* one lead atom on free-standing monolayer 1H-MoS2 with oxygen in place of one sulfur of the upper face: HSE06+rVV10 on r²SCAN+rVV10 geometries (remark: not checked against measurements; assumes that the spin changes freely) penetration barrier from above, relative to the landing site 6.01 eV, out-of-plane diffusion barrier across the sheet from the bottom side, from the landing site 5.83 eV
* Si(001)-(2×1)-H surface, reaction SiCl4(g) + H* → SiCl3* + HCl(g) (exchange with a surface group; the two bonds swap partners) at a surface Si atom, 2.36 nm² simulation cell: transition-state theory on HSE06-D3(BJ)//r²SCAN+rVV10 (remark: not checked against measurements; another reaction may be faster) log10 k (s⁻¹) for barrier crossing from the adsorbed state, 800 °C 3.9, log10 k (s⁻¹) for barrier crossing from the adsorbed state, 1000 °C 5.3
* gallium zinc oxide (amorphous, 5 Ga per 1 Zn), Ga atom (bonded to 5 O; 2.95 Å from the defect) at an O vacancy with one H 2.9 Å away (charge -1; as H on metal; the missing O was bonded to 3 Ga; the metals nearest to the vacant site are Ga at 1.5 Å, Ga at 1.6 Å, Ga at 2.1 Å, Ga at 3.1 Å and Ga at 3.5 Å): HSE06 on r²SCAN geometries (remark: such values missed their lab check; a learned potential made the glass; metals trap two of the electrons; the sign means little, as η is near 1) ⁷¹Ga quadrupolar coupling constant C_Q -7.5 MHz
* isolated Rh adatom on Rh(111) with in-surface Pd at a concentration of 1/4 ML: transition-state theory on RPBE with PBEsol's prefactor (remark: not checked against measurements; functionals disagree on its spin; the added element's arrangement is assumed) single-path hopping rate in the most favorable direction at 25 °C 11000 s⁻¹, single-path hopping rate in the most favorable direction at 100 °C 530000 s⁻¹, single-path hopping rate in the most favorable direction at 250 °C 4.3e+07 s⁻¹, single-path hopping rate in the most favorable direction at 400 °C 4.9e+08 s⁻¹
* the reaction CH2CHCCH* → CHCHCCH* + H* on Mo/Si-terminated tetragonal MoSi2(110): harmonic transition-state theory on rev-vdW-DF2 (remark: this method missed its lab check on barriers) log₁₀ of the forward rate constant k_f (s⁻¹) at 200 °C 8.5, log₁₀ of the forward rate constant k_f (s⁻¹) at 300 °C 9.4, log₁₀ of the forward rate constant k_f (s⁻¹) at 400 °C 10.0, log10 of the reverse reaction rate per site in s⁻¹ at unit coverages and 300 °C 8.7, log10 γ at 300 °C, γ = reaction probability per gas-surface collision 0.0
* cobalt on the Ni sublattice at the Σ3 (111)[1-10] symmetric tilt grain boundary in NiAl with the CsCl structure, with 3.52 solute atoms per square nanometre: GGA-PBEsol (remark: the functionals differ on the solute's moment) cobalt solute magnetic moment 0.00 Bohr magnetons
* atomic H adsorbed on Si-terminated CoSi2(111) precovered with 1.3 iPr-amd per nm², 1.49 nm² cell, iPr-amd: N,N'-diisopropylacetamidinate: r²SCAN+rVV10//rev-vdW-DF2 (remark: the same calculation in rev-vdW-DF2 missed its lab check on clean surfaces; the clean surface's cell may differ in width) change in E_ads with respect to the pristine surface (positive = less strongly bound) 0.00 eV
* reaction Ni(acac)2(g) + 4/3 Al(CH3)3(g) → Ni(s) + 4/3 Al(acac)(CH3)2(g) + 2/3 CH3C(CH2)OH(g) + 7/6 C2H4(g) + 1/3 CO2(g), acac: acetylacetonate: ωB97M(2) with measured sublimation enthalpies (remark: the same calculation in ωB97M-V missed its lab check) enthalpy of reaction at 298 K -1.65 eV
* Si3Ge:As (P-4m2, [As] = 1.9×10²⁰ cm⁻³, 0.521% of Si sites), ordered alloy, periodic neutral dopants, site beside 2 Si and 2 Ge, undoped r2SCAN lattice, site symmetry mm2, no SOC: r²SCAN (remark: not checked against measurements; another form is close in energy, and other methods may prefer it) band velocity at E_F normalised to the undoped value after correction for band folding by the dopant array 0.98, spectral weight of the unfolded band at the Fermi surface 97 %, contribution of arsenic orbitals to the band on the Fermi surface (FS) 1.4 %, fraction of the band on the replaced host atom prior to doping, at the Fermi surface 0.4 %
* cubic Y2O3 (Ia-3), oxygen–germanium defect pair (O_i–Ge_Y), charge 0, spin 1/2, on the Y site with 6 O at a mean 2.28 Å, about C1 symmetry, nucleus: O with 4 Y at 2.24 to 2.38 Å and 1 O at 2.56 Å, 2.56 Å from the atom with the most spin: HSE (remark: this charge is never the stable one) isotropic hyperfine interaction with the oxygen-17 nucleus -13.8 MHz, uniaxial hyperfine constant b of the oxygen-17 nucleus (A∥ = a + 2b) -7.36 MHz, eQV_zz/h at the ¹⁷O nucleus -1.38 MHz, asymmetry parameter of the electric-field-gradient (EFG) tensor 0.31, atomic spin population (Voronoi partitioning) 0.040 electrons, s-projected spin magnetization within the atom's PAW sphere 0.002 electrons
* interstitial N at the coincidence interface of C54 TiSi2(001) with N-terminated TiN(111), one solute atom per 1.38 nm², matched at 7:19 surface cells, rotated by 4.2°, TiN strained by -3.1% and -3.6%, with a the shortest axis and c the longest: r²SCAN (remark: this method missed its lab check; an idealized interface, with no sites tried inside the TiN; may depend strongly on the coverage; the host has moments that may be an artifact; the conductor would break within itself first; the fracture surfaces are metastable) effect of solute on work of separation, per solute atom, Rice-Wang (positive = cohesion-enhancing, negative = embrittling), TiSi2-side fracture surface carrying the solute -0.96 eV, segregation-induced change in W_sep per unit area (solute staying on the TiSi2 fracture surface) -0.11 J/m^2
* Mg-Ti co-doped wurtzite GaN with 16.7% Mg and 16.7% Ti on the cation sites, (0001) thin film, -2% epitaxial strain, one Ga32Mg8Ti8N48 SQS supercell, lowest unconstrained path found for ferroelectric switching of 48 f.u.: GGA-PBEsol (remark: not checked against measurements) polarisation switching barrier 96.1 meV per formula unit
* amorphous In2O3, In atom (with a share of the trapped electrons; neighbours O at 2.09, 2.14, 2.21 and 2.22 Å; nearest metal In at 3.16 Å; 4.34 Å from the defect) at interstitial H (charge -1; as a hydroxyl; nearest metals In at 2.5 Å, In at 2.7 Å, In at 2.8 Å, In at 2.9 Å and In at 2.9 Å): LAK ΔSCF on r²SCAN geometries (remark: not checked against measurements; a learned potential made the glass; it may ionize in a larger cell; metals trap two of the electrons, and in HSE06 such forms are almost never as stable as charge +1; includes a lasting rearrangement of the glass; without the cell's charged background, about 0.2 eV higher per unit of positive charge) In 3d binding energy relative to the average for indium in the defect-free film -0.38 eV
* a-InGaZnO4 obtained at a quenching rate of 3 K ps⁻¹, Ga atom (bonded to 4 O; 3.95 Å from the defect) at an O vacancy (charge +2; the missing O was bonded to 1 Ga and 2 Zn; nearest metals Zn at 2.2 Å, Ga at 2.7 Å, Zn at 2.8 Å, Zn at 3.0 Å and Ga at 3.5 Å): LAK on r²SCAN geometries (remark: such values missed their lab check; a learned potential made the glass; includes a lasting rearrangement of the glass) ⁷¹Ga quadrupolar coupling constant C_Q 14.6 MHz
* NH2/NH-terminated β-Si3N4(0001) (6.0 and 6.0 nm⁻², respectively), reaction N-H* + Si(OMe)4 → N-Si(OMe)3* + MeOH (first ligand exchange), computational cell spanning 1.50 nm^2: HSE06-D3(BJ)//r²SCAN+rVV10 (remark: r2SCAN+rVV10 missed its lab check on barriers; a higher saddle may lie on the way) activation energy from the adsorbed state 1.13 eV, relative energy of the TS (separated reactants = 0) 0.41 eV, reverse activation energy relative to the adsorbed products 0.78 eV, effective activation barrier E_eff (maximum height of any state above any preceding state, desorption included) 1.13 eV
* reaction Ir(EtCp)(chd)* → Ir(cyclo[CH2CHCHCHCHCH])(EtCp)* + H* on Ir(111) precovered with 3.7 NH per nm², 1.61 nm² cell, chd: 1,3-cyclohexadiene: harmonic transition-state theory on r²SCAN+rVV10//rev-vdW-DF2 (remark: the same calculation in rev-vdW-DF2 missed its lab check on clean surfaces' barriers; the layer has a lower arrangement that the search missed; the search may have missed a lower arrangement of the layer; may be too fast, as any rise to the separated fragments isn't counted) log₁₀ of the forward rate constant k_f (s⁻¹) at 200 °C 4.4, log₁₀ of the forward rate constant k_f (s⁻¹) at 300 °C 5.9, log₁₀ of the forward rate constant k_f (s⁻¹) at 400 °C 7.0